{"compound": "rhombohedral MgSSnTe", "space_group": "No. 160", "system": "-0.5% biaxial strain in the (0001) plane", "method": "r2SCAN+rVV10", "lattice constant a [Å]": 4.079, "lattice constant c [Å]": 21.12, "density [g/cm³]": 4.953, "mean distance to the nearest neighbour [Å]": 2.790, "shortest distance from Te to its first shell of neighbours [Å]": 3.015, "longest distance from Te to its first shell of neighbours [Å]": 3.142}
{"compound": "monoclinic CdMgTe₄Zn₂", "space_group": "No. 6", "method": "PBEsol", "formation energy [eV per atom]": -0.5}